hybrid DFT (HSE06) gives W_{Al} in w-AlN (remark: spin-orbit coupling matters here, and is left out; less sure for a partly filled d or f shell; the host's gap may be too narrow) a (2+/3+) defect level above the top of the valence band of 1.66 eV, a (2+/3+) defect level below the bottom of the conduction band of 3.94 eV, a (+/2+) defect level above the top of the valence band of 2.26 eV, a (+/2+) defect level below the bottom of the conduction band of 3.34 eV, a (0/+) defect level above the top of the valence band of 4.07 eV and a (0/+) defect level below the bottom of the conduction band of 1.53 eV.
DD-RSH-CAM predicts that B_{O} in cubic Y2O3 (remark: the carriers may be the host's own; a charge may not be stable; a further charge may be stable) has a lowest stable charge state q of -3 e.
r2SCAN+rVV10 on rescaled PBEsol geometries gives the step along [011] on the Al-ended (100) surface of cubic NiAl (space group Pm-3m) (unreconstructed, one layer high, from the vicinal (3 -1 1) surface with terraces 6.1 Å wide, third lowest-energy edge termination in PBEsol at midway chemical potentials, whose least coordinated atom is Al with 4 neighbours, with 1 more Al atom per period than the crystal and its terraces would have) (remark: run without spin, though a magnetic state lies lower; such dipoles came out smaller than the few measured ones) a step dipole per period along the edge (positive values lower the work function) of -0.303 D.
DFT (r2SCAN) predicts that an O atom (bonded to 1 In, 1 Ga and 2 Zn; 3.27 Å from the defect) at interstitial H (charge -1; as H on metal; nearest metals Ga at 1.7 Å, In at 1.9 Å, Zn at 2.7 Å, In at 3.1 Å and Zn at 3.2 Å) in amorphous phase of In-Ga-Zn-O with 1:1:2 cation stoichiometry (remark: such values missed their lab check; a learned potential made the glass; usually not the lowest form at this charge) has a nuclear quadrupole coupling constant C_Q of ¹⁷O of -3.47 MHz and an EFG tensor asymmetry of 0.50.
B2GP-PLYP-D3(BJ)//ωB97X-D3(BJ) predicts that dissociative electron attachment to gas-phase NiHF yielding F⁻ and NiH (remark: not checked against measurements; spin-contaminated) has a thermochemical threshold E_th(0 K) of 1.39 eV.
binary-encounter-Bethe (BEB) theory on Hartree-Fock orbitals with an ωB97M-V threshold predicts that gaseous FeH2(CO) (name: carbonyldihydridoiron) (remark: not checked against measurements; Hartree-Fock's electronic state may differ from DFT's; a ground state's spin is unsure) has a 10 eV total electron ionisation (EI) cross-section of 0.109 Å², a 12 eV total electron ionisation (EI) cross-section of 0.551 Å², a 15 eV total electron ionisation (EI) cross-section of 1.44 Å², a 20 eV total electron ionisation (EI) cross-section of 2.66 Å², a 30 eV total electron ionisation (EI) cross-section of 4.64 Å² and a 50 eV total electron ionisation (EI) cross-section of 6.24 Å².
r2SCAN on PBEsol geometries predicts that randomly placed Pd vacancies in hexagonal Pd2Si (space group P-62m) (3.2 per 100 lattice sites, or 5% of the Pd sites) has an approximate Si share of the projected DOS at the Fermi level of 17 % and an approximate Pd share of the projected DOS at the Fermi level of 83 %.
rev-vdW-DF2 predicts that RhCl(CO)2 on CO/Rh(111) at a precoverage of 7.9 CO/nm² (1.01 nm² cell) (remark: an adsorbed state may be short-lived) has a shortest Rh-Rh bond length at the adsorbate/surface interface of 2.61 Å, a nearest surface Rh distance from adsorbate C of 2.05 Å, a nearest surface Rh distance from adsorbate Cl of 2.38 Å, a r_max(Rh–C), adsorbate-internal bonds of 1.98 Å, a r_max(C–O), adsorbate-internal bonds of 1.17 Å and a d_Rh–Cl of the adsorbed species of 2.42 Å.